DFT results

Calculations on F on O's site next to Sr on La's site in hexagonal La2O3 (P-3m1) (charge +1, spin 1/2, on the O site with 6 La at a mean 2.73 Å, about C1 symmetry, nucleus: O with 3 La at 2.34 to 2.49 Å and 1 Sr at 2.43 Å, 3.06 Å from the atom with the most spin) with r2SCAN on HSE06 geometries (remark: a lower, rearranged state exists; in a test radical the isotropic part was over 25% off the all-electron value) yield an isotropic ¹⁷O hyperfine constant A$_{iso}$ of -11.0 MHz and a ¹⁷O anisotropic hfi parameter (A∥ − a)/2 of -13.5 MHz.

Calculations on the ligand transfer F* + CF3COOH → CF3COO* + HF, which hands CF3COO to a top Zn atom (originally bonded to 4 F and 1 O) on fluorinated hexagonal wurtzite (P6_3mc) ZnO(10-10) with 11.9 F/nm² (1.34 nm² surface cell) with rev-vdW-DF2//r2SCAN+rVV10 (remark: r2SCAN+rVV10 missed its lab check on barriers; a lower path may exist; the barrier may be largely the molecule's release from another site; the saddle may be that of another motion; the surface is metastable, as it has a lower form) yield a forward activation barrier starting from the adsorbed reactant of 0.61 eV, a transition-state energy relative to the separated reactants of -0.19 eV and a backward barrier from the adsorbed product state of 0.31 eV.

Calculations on Cd on Ge's site in α-quartz GeO2 (P3121) with r2SCAN with HSE06 band edges (remark: the host's gap may be too narrow; the carriers probably lie mostly on the host's atoms) yield an ε(2+/0) − E$_v$ of 1.93 eV and an E$_c$ − ε(2+/0) of 3.56 eV.

With HISS, we obtain for Cr on B's site in BN (F-43m) (net spin 4 μB at charge -1 and 5 μB at charge -2) (remark: such values missed their lab check) a vertical photoionisation energy for electron release from charge state -2 of 0.76 eV and a vertical emission energy for recombination of a valence band hole with the defect in charge state -2 of 5.89 eV.

Calculations on W_6 cluster on the clean NiAl(110) surface (energetically best mounded or standing shape) with r2SCAN+rVV10 yield a shortest intracluster W–W distance of 2.45 angstrom, a shortest bond length to surface Ni of 2.47 angstrom, a Q$_{Bader}$ of the cluster of -0.48 e, a m$_s$ of the cluster (Hirshfeld, net) of 0.0 μB and an adhesion energy of the cluster to the support, without cluster relaxation energy (positive = attractive) of 14.14 eV.

Calculations on interstitial H close to the interface of HfO$_2$ on the In-terminated (001) surface of InP (4.3 Å into the amorphous HfO2 from interface 1, the upper cation-terminated (001) face of InP against HfO2, bonded to 1 O at charge +1, bonded to 3 Hf at charge -1) with DFT (r2SCAN) (remark: one site in one model; shallow levels aren't counted; includes a wider rearrangement of the stack) yield a sole stable charge state within the InP band gap of 1 e.

Calculations on a pair made of Be incorporated on the Ga sublattice and Fe incorporated on the Ga sublattice in beta-gallia (lowest-energy structure taken separately for each charge) with DD-r2SCAN (remark: the supercell may bias an open shell's anisotropy; not checked against measurements) yield a lowest principal value of the defect elastic dipole, q = -1, Fermi energy at the valence-band maximum (expansion positive) of -7.9 eV, an intermediate principal component of the defect elastic dipole in charge state -1, Fermi energy at the valence-band maximum, positive for a defect that expands the host of -7.1 eV and an elastic dipole tensor, max. principal value (q = -1, E$_F$ at VBM, > 0 for expansion) of -4.7 eV.

With PBE0-D3(BJ) on r2SCAN+rVV10 geometries, we obtain for the reaction Se-Se + HCl → Se-Cl + H-Se of one molecule with one Se-Se bond in amorphous GeSe2 (at one 2.35 Å bond picked as typical, with the attacked Se bonded to 1 Se and 1 Ge, and the leaving Se to 1 Se and 1 Ge at an angle of 99° to the bond) (remark: a learned potential made the glass) a calculated E$_{LUMO}$ − E$_{HOMO}$ at Γ for the starting cell without the molecule of 2.25 eV, a calculated band gap E$_g$ of the simulation cell (Γ point, pre-reactive complex) of 2.25 eV, a calculated Γ-point band gap of the cell at the transition state of 2.20 eV and a calculated cell bandgap at the Γ point after the reaction of 2.35 eV.